Computed values

ZrSi<sub>2</sub> (space group No. 63), Mo impurity, chemical-potential range limited by precipitation of the pure elements or by vacancies forming spontaneously, without other compounds as competing phases by PBEsol on r²SCAN geometries (remark: not checked against measurements) -> equilibrium activation energy of diffusion as an interstitial, from its most stable site (Zr-rich) 3.64 eV, equilibrium activation energy of diffusion as an interstitial, from its most stable site (Si-rich) 4.68 eV
MoC (space group P-6m2), dissolved Ni, rich limits set by the pure elements or spontaneous vacancies, ignoring other compounds by optB86b-vdW on r²SCAN geometries (remark: not checked against measurements) -> equilibrium activation energy of diffusion as an interstitial, from its most stable site (Mo-rich) 4.47 eV, equilibrium activation energy of diffusion as an interstitial, from its most stable site (C-rich) 4.92 eV
W2C (space group P-31m), dissolved Pt, rich limits set by the pure elements or spontaneous vacancies, ignoring other compounds by r²SCAN (remark: not checked against measurements) -> equilibrium activation energy of diffusion as an interstitial, from its most stable site (W-rich) 4.82 eV, equilibrium activation energy of diffusion as an interstitial, from its most stable site (C-rich) 4.86 eV
Ni<sub>3</sub>Si (space group No. 221), Ti impurity, chemical-potential range limited by precipitation of the pure elements or by vacancies forming spontaneously, without other compounds as competing phases by PBEsol on r²SCAN geometries (remark: not checked against measurements) -> equilibrium activation energy of diffusion as an interstitial, from its most stable site (Ni-rich) 6.44 eV, equilibrium activation energy of diffusion as an interstitial, from its most stable site (Si-rich) 5.36 eV